Calculated properties

crystal  symmetry  case  functional  remark  result
amorphous In-Ga oxide (In:Ga = 3:1)  -  O atom (neighbours In at 2.11 Å (which has 6 O), In at 2.16 Å (6 O), In at 2.30 Å (5 O), In at 2.64 Å (6 O); 2.58 Å from the defect) at interstitial H (charge -1; as H on metal; nearest metals In at 1.8 Å, In at 2.2 Å, In at 2.5 Å, In at 3.0 Å and In at 3.1 Å)  HSE06 ΔSCF on r²SCAN geometries  not checked against measurements; a learned potential made the glass; usually not the lowest form at this charge; without the cell's charged background, about 0.2 eV higher per unit of positive charge  core-level O 1s binding-energy shift (relative to its element's mean in the defect-free film) -0.89 eV
bilayer of a-Al₂O₃ on top of a-SiO₂  -  O atom (bonded to 1 Si at 1.61 Å and 1 Al at 1.72 Å with an angle of 122°; 4.0 Å from the defect's centre; 0.8 Å into the amorphous SiO2 from the interface) at interstitial H (charge -1; 0.3 Å into the amorphous SiO2 from the interface) in a stack  HSE06 ΔSCF  atoms' shifts narrowly missed their lab check; one small model of the interface; includes a wider rearrangement of the stack; atoms move off their sites; not converged with the cell's size  core-level O 1s binding-energy shift (relative to the same atom without the defect) -1.35 eV
MIM structure with a monoclinic HfO₂(010) dielectric and TiN(001) electrodes  -  O atom (bonded to 2 Hf at 1.96 to 1.99 Å and 1 Ti at 2.06 Å; 2.0 Å into the monoclinic HfO2(010) from the electrode's outer plane) in a stack  r²SCAN ΔSCF  atoms' shifts narrowly missed their lab check; one small model of the interface; the stack has a lower, rebuilt form; the shift's zero is unsure by a few tenths of an eV  core-level O 1s binding-energy shift (relative to the mean line 3 to 5.5 Å from the metal in the monoclinic HfO2(010)) -0.32 eV
bare NiAl(110)  -  O atom (bonded to C; one of 4 alike) of intact adsorbed Cr(CO)6, coverage 1.08 per nm²  RPBE ΔSCF on r²SCAN+rVV10 geometries  not checked against measurements; at best metastable, as a reacted form is lower; a charge-transfer final state, so the main line may lie higher  core-level O 1s binding-energy shift (relative to O bonded to C in gaseous Cr(CO)6, after adding the adsorbate-free surface's work function) -2.07 eV
amorphous phase of InGaZnO₄ (270 K/ps quench)  -  O atom (neighbours In at 2.11 Å (which has 5 O), In at 2.25 Å (6 O), In at 2.27 Å (6 O), In at 2.39 Å (6 O)), no defects, quench #3  HSE06 ΔSCF on r²SCAN geometries  not checked against measurements; a learned potential made the glass  core-level O 1s binding-energy shift (relative to its element's mean in the defect-free film) -0.29 eV
SiO₂/4H-SiC (polar faces)  -  O atom (bonded to 1 C at 1.45 Å and 1 Si at 1.68 Å with an angle of 120°; 4.1 Å from the defect's centre; 0.5 Å into the amorphous SiO2 from the interface at the C face (000-1) of 4H-SiC) at an O vacancy (charge -1; spin moment 1 μB; 1.7 Å into the amorphous SiO2 from the interface at the C face (000-1) of 4H-SiC) in a stack  r²SCAN ΔSCF on HSE06 geometries  atoms' shifts narrowly missed their lab check; one small model of the interface; the mean of any spin-split line  core-level O 1s binding-energy shift (relative to the mean line inside the amorphous SiO2 without the defect) -0.88 eV
ordered Hf₀.₅Zr₀.₅O₂  Pc, monoclinic  vacant oxygen site, polar orthorhombic phase, Hf and Zr in alternate (001) planes, charge -2, on the O site with 2 Hf at 2.13 to 2.25 Å and 2 Zr at 2.13 to 2.26 Å, atom: O with 1 Hf at 2.08 Å and 2 Zr at 2.11 to 2.23 Å, 4.2 Å from the defect  PBEsol ΔSCF on r²SCAN geometries  such values missed their lab check  core-level O 1s binding-energy shift (relative to the same site in the perfect crystal) -0.63 eV; core-level O 1s binding-energy shift (relative to the mean over O's sites in the perfect crystal) -0.85 eV
hydroxylated α-cristobalite SiO₂(101) (single silanols, 4.9 OH/nm²)  -  O atom (in C4H11O3Si; bonded to C and Si; accepting an H bond from O) of the adsorbed product of the step O-Si(OEt)3* + H2O → O-Si(OH)(OEt)2* + EtOH (earlier: Si(OEt)4 binds at O-H and loses OEt as EtOH), 0.61 nm⁻² coverage  PBEsol ΔSCF on r²SCAN+rVV10 geometries  not checked against measurements; the product may have lower forms  core-level O 1s binding-energy shift (relative to O bonded to C and Si in gaseous Si(OEt)4) 0.62 eV